Calculated properties

BiCInZr₂ in P3̄m1, No. 164 by r²SCAN+rVV10 → enthalpy of formation -0.67 eV per atom
CdGeI₄ in P3̄m1, No. 164 by r²SCAN+rVV10 → enthalpy of formation -0.51 eV per atom